crystal  system  theory  remark  result
bond-breaking step C2H4* → CH2CH* + hydrogen adatom on ruthenium (0001) with a preadsorbed CH density of 9.8 nm⁻²  1.02 nm² cell  optB88-vdW//rev-vdW-DF2  not checked against measurements  energy change of the surface reaction, each species adsorbed on its own -0.22 eV
wurtzite-structure AlN with 8.33% of its cation sites occupied by Y  (0001) film at -3% biaxial strain, one quasi-random Al44Y4N48 cell  LDA  not checked against measurements  ε11^S (static, ⊥ c) 8.50; ε33^S (static) 9.97